At the ωB97X-D3(BJ) level, the transition state of the gas-phase silylation Pt(CH3)2(CO)2 + Si2H6 → Pt(SiH3)(CH3)(CO)2 + SiH3CH3 (singlet path, step 2 of 2) shows an absolute value of the imaginary frequency of 292 cm^-1, a Pt–Si distance for the extra bond between the two reactants of 2.51 Å, a Mayer bond order for the additional inter-reactant Pt-Si bond of 0.43, a C–Si distance for the extra bond between the two reactants of 2.78 Å, a Mayer bond order for the additional inter-reactant C-Si bond of 0.25 and a net Hirshfeld charge on the first reactant moiety of 0.16 e.

According to ωB97X-D3(BJ), the transition state of the gas-phase silylation PtCl2(CO)2 + SiHCl3 → Pt(SiCl3)Cl(CO)2 + HCl (singlet path, step 2 of 2) has an absolute value of the imaginary frequency of 886 cm^-1, a Pt–H distance for the extra bond between the two reactants of 1.70 Å, a Mayer bond order for the additional inter-reactant Pt-H bond of 0.44 and a net Hirshfeld charge on the first reactant moiety of 0.01 e.

According to ωB97X-D3(BJ), the TS of the protolysis SiH<sub>2</sub>ClCH<sub>3</sub>(g) + H<sub>2</sub>(g) → SiH<sub>3</sub>Cl(g) + CH<sub>4</sub>(g) (on the singlet potential energy surface) has an absolute value of the imaginary frequency of 1270 cm^-1, a Si–H distance for the extra bond between the two reactants of 1.63 Å, a Mayer bond order for the additional inter-reactant Si-H bond of 0.31 and a net Hirshfeld charge on the first reactant moiety of 0.03 e.

According to ωB97X-D3(BJ), the transition state of the gas-phase protolysis InCp + CH3C(O)OH → In(CH3C(O)O) + CpH (on the singlet potential energy surface) has an absolute value of the imaginary frequency of 1456 cm^-1 and a net Hirshfeld charge on the first reactant moiety of 0.17 e.

At the ωB97X-D3(BJ) level, the transition state of the gas-phase protolysis RhClI2 + HI → RhI3 + HCl (singlet path) shows an absolute value of the imaginary frequency of 557 cm^-1 and a net Hirshfeld charge on the first reactant moiety of -0.31 e.

According to ωB97X-D3(BJ), the transition state for gas-phase oxidative addition of SiH<sub>2</sub>Cl<sub>2</sub> to Pt(CH<sub>3</sub>)<sub>2</sub>(CO) to give Pt(SiH<sub>2</sub>Cl)(CH<sub>3</sub>)<sub>2</sub>Cl(CO) (on the singlet potential energy surface) has an absolute value of the imaginary frequency of 79 cm^-1 and a net Hirshfeld charge on the first reactant moiety of 0.08 e.

At the ωB97X-D3(BJ) level, the TaBr<sub>5</sub> + SiH<sub>2</sub>I<sub>2</sub> → TaBr<sub>4</sub>I + SiH<sub>2</sub>BrI ligand-exchange transition state in the gas phase (on the singlet potential energy surface) shows an absolute value of the imaginary frequency of 98 cm^-1 and a net Hirshfeld charge on the first reactant moiety of -0.01 e.

According to ωB97X-D3(BJ), the TS of the protolysis TiBr<sub>2</sub>I<sub>2</sub>(g) + HI(g) → TiBrI<sub>3</sub>(g) + HBr(g) (on the singlet potential energy surface) has an absolute value of the imaginary frequency of 546 cm^-1 and a net Hirshfeld charge on the first reactant moiety of -0.07 e.

At the ωB97X-D3(BJ) level, the TS of the protolysis Si(CH<sub>3</sub>)<sub>4</sub>(g) + HI(g) → SiI(CH<sub>3</sub>)<sub>3</sub>(g) + CH<sub>4</sub>(g) (on the singlet potential energy surface) shows an absolute value of the imaginary frequency of 108 cm^-1, a Si–H distance for the extra bond between the two reactants of 1.87 Å, a Mayer bond order for the additional inter-reactant Si-H bond of 0.18 and a net Hirshfeld charge on the first reactant moiety of 0.44 e.

According to ωB97X-D3(BJ), the transition state of the gas-phase ligand exchange Hf(CH3O)4 + SiH2Cl2 → Hf(CH3O)3Cl + SiH2ClOCH3 (singlet path, step 2 of 2) has an absolute value of the imaginary frequency of 117 cm^-1 and a net Hirshfeld charge on the first reactant moiety of 0.12 e.

According to ωB97X-D3(BJ), the transition state of the gas-phase protolysis Co(EtCp)2 + HI → Co(EtCp)I + EtCpH (doublet path, step 1 of 2; EtCpH: 1-ethylcyclopentadiene) has an absolute value of the imaginary frequency of 1079 cm^-1, a net Hirshfeld charge on the first reactant moiety of 0.33 e and a fragment spin population of reactant 1 of 0.93.

According to ωB97X-D3(BJ), the saddle point of the gas-phase IrCl3 + (CH3)2NNH2 → Ir(CH3N(CH3)NH)Cl2 + HCl protolysis step (on the triplet surface) has an absolute value of the imaginary frequency of 611 cm^-1, a net Hirshfeld charge on the first reactant moiety of -0.38 e and a fragment spin population of reactant 1 of 1.94.